Crystal	Symmetry	Case	Method	Result
EuMgGa	Pnma	-	r2SCAN	net magnetization 0.00 μB/atom
Na2LiSn	F-43m	-	r2SCAN	net magnetization 0.00 μB/atom
BiHg3Se4Br	P63mc	start: r²SCAN	G0W0 from r2SCAN	lowest direct QP gap from one-shot GW starting from r2SCAN 2.18 eV; minimum direct gap minus fundamental gap from G0W0 on top of r2SCAN 0.16 eV
FeTiSiO5	C2/c	-	a test of r2SCAN+U's magnetic order (no splitting calculated)	mean altermagnetic spin-splitting energy calculated with the HSE06 hybrid functional 0.000 eV
CsPd2AuSe4	C2/m	-	HSEsol	volume per atom 29.6 Å³/atom
CaCu4P2	R-3m	-	r2SCAN	theoretical density 5.74 g cm⁻³; signed distance to the hull of all other phases (positive above) 38 meV atom⁻¹; E_coh 3.97 eV/atom; D(EF) 0.19 per eV per atom
LiLuO2	I41/amd	-	PBEsol, harmonic	lowest non-acoustic phonon frequency at Γ using the PBEsol functional (negative values denote imaginary modes) 120 1/cm; PBEsol wavenumber of the highest mode at q = 0 with no LO-TO correction 515 1/cm; min ωph(q) over cell-doubling q (PBEsol, < 0 if imaginary) 64 1/cm; largest imaginary phonon frequency from PBEsol (shown as negative, 0 if none) 0 1/cm; ω_max (PBEsol phonons) 681 1/cm; average phonon wavenumber in GGA-PBEsol 295 1/cm
Cs2Fe5O9	P-3m1	-	r2SCAN+rVV10	formation energy from the elements -1.71 eV/atom
U2Mn3Si	P63/mmc	-	r2SCAN	net magnetization 0.44 μB/atom
FeGe2AsO8	Immm	-	r2SCAN+U	volume per atom 9.6 Å³/atom
CsLaMgTe2S	Cmcm	-	r2SCAN	theoretical density 4.39 g cm⁻³; signed distance to the hull of all other phases (positive above) 61 meV atom⁻¹; E_coh 3.98 eV/atom
NaZnZr2F11	C2/m	-	r2SCAN	formation energy from the elements -3.64 eV/atom
divanadium hydride	I-42d	-	r2SCAN	net magnetization 0.00 μB/atom
BSF	P-3m1	-	rev-vdW-DF2	formation energy from the elements -1.51 eV/atom
EuAuSi	I41md	-	r2SCAN	theoretical density 9.16 g cm⁻³; E_coh 4.19 eV/atom; D(EF) 0.767 per eV per atom
EuCu4P3	P4/mmm	-	r2SCAN	formation energy from the elements -0.51 eV/atom